{"formula": "CoLa2CaBa", "sg": "P4/mmm, No. 123", "xc": "r²SCAN + spin-orbit coupling", "magneto-crystalline anisotropy energy density K_MCA [MJ/m³]": -0.12, "magnetic anisotropy energy (MAE) [meV per magnetic atom]": -0.14}
{"formula": "FeAuAl2", "sg": "P4/mmm", "xc": "r²SCAN", "maximum magnon velocity [km/s]": 170}
{"formula": "RhTe2–1L-BiOBr interface", "xc": "r²SCAN+rVV10 with HSE06 band edges", "remark": "this method failed a lab check: a barrier's change between two contacts, against spectra", "n-type Schottky barrier height [eV]": 0.151}
{"formula": "Bi2Ti4O11", "sg": "C2/c", "case": "Nb on Ti's site, site 8f at 0.05 0.25 0.64", "xc": "r²SCAN with HSE06 band edges", "(1+/1-) CTL above the VBM [eV]": 3.46, "(1+/1-) CTL below the CBM [eV]": 0.13}
{"formula": "RhNi2Co3", "sg": "Fddd, No. 70", "xc": "r²SCAN + spin-orbit coupling", "Rh orbital moment for magnetization along the c axis [μ_B]": 0.056, "Rh orbital magnetic moment (spin quantization axis along b) [μ_B]": 0.052}
{"formula": "IrBaSi", "sg": "P4/nmm, No. 129", "xc": "r²SCAN+rVV10", "product of resistivity and electron mean free path along the least favourable axis [×10⁻¹⁶ Ω m²]": 69.0}
{"formula": "Pt2NiAl", "sg": "Fm-3m", "xc": "r²SCAN", "paramagnetic Curie temperature θp [K]": 43}
{"formula": "Fe5USi3", "sg": "P4/mmm, No. 123", "xc": "r²SCAN", "plasma energy [eV]": 3.72, "RMS Fermi velocity [×10⁵ m/s]": 3.29, "λ × ρ0 [×10⁻¹⁶ Ω m²]": 13.8, "minimum plasma energy ħω_p [eV]": 3.37, "highest plasma frequency ωp in any direction [eV]": 3.89, "ρ × λ (best axis) [×10⁻¹⁶ Ω m²]": 13.7}
{"formula": "InAu2Sr", "sg": "R-3m, No. 166", "case": "197Au Mössbauer spectrum", "xc": "r²SCAN", "Mössbauer quadrupole splitting of gold [mm/s]": 2.31, "Vzz(Au) [×10²¹ V/m²]": 21.8, "Au quadrupolar asymmetry parameter ηQ": 0.00}
{"formula": "zircon-type ZrSiO4", "case": "F–F defect pair (FO–FO)", "xc": "HSE06", "remark": "the host may rearrange around F_O–F_O(-1)", "(1-/2-) CTL above the VBM [eV]": 6.25, "(1-/2-) CTL below the CBM [eV]": 0.22}
{"formula": "AgCuSn2Se4", "sg": "Fmm2", "xc": "r²SCAN+rVV10", "VLT (10 nm film) [%]": 52}
{"formula": "PbS", "sg": "P63/mmc", "xc": "r²SCAN+rVV10 shifted to the HSE06 gap", "direct absorption coefficient at 589 nm [per μm]": 4.6}
{"formula": "Co2Ta2Ti3", "sg": "C2/m, No. 12", "xc": "r²SCAN + spin-orbit coupling", "orbital moment μL of Ta for spins parallel to [1 0 0.80] [μ_B]": 0.004, "orbital moment μL of Co for spins parallel to [1 0 0.80] [μ_B]": 0.029, "orbital moment μL of Ta for spins parallel to [−0.18 0 1] [μ_B]": 0.002, "orbital moment μL of Co for spins parallel to [−0.18 0 1] [μ_B]": 0.028}
{"formula": "barium zinc niobium oxide", "sg": "P-3m1, No. 164", "case": "Nb vacancy (VNb), in the growth environment that most promotes this defect", "xc": "r²SCAN with HSE06 band edges", "defect formation energy ΔHD,q (q = +3, EF = EV) [eV]": 0.43, "defect formation energy ΔHD,q (q = +2, EF = EV) [eV]": 1.81, "defect formation energy ΔHD,q (q = 0, EF = EV) [eV]": 4.02, "defect formation energy ΔHD,q (q = -1, EF = EV) [eV]": 5.92, "defect formation energy ΔHD,q (q = -2, EF = EV) [eV]": 8.39, "defect formation energy ΔHD,q (q = -3, EF = EV) [eV]": 10.79}
{"formula": "melt-quenched amorphous GaSeS (atomic ratio Ga:Se:S = 29:55:16)", "xc": "r²SCAN", "static dielectric constant ε0": 10.171}
{"formula": "InAgSeS", "sg": "Cc, No. 9", "xc": "GW (G0W0 from r²SCAN)", "calculated band gap Eg [eV]": 1.42}